Calculated properties

Within DD-RSH-CAM, substitutional F on the S site (F$_{\mathrm{S}}$) in zinc-blende ZnS (remark: this method missed its lab check) is found to have a max. stable charge state q of 1 e and a lowest thermodynamically stable charge state of -1 e.
Substitutional K on the Mg site (K$_{\mathrm{Mg}}$) in ordered Mg$_{0.125}$Zn$_{0.875}$Se (#216) (alloy with an ordered atomic arrangement) was studied in HSE (remark: not checked against measurements), where its max. stable charge state q equals 1 e and its lowest thermodynamically stable charge state equals -1 e.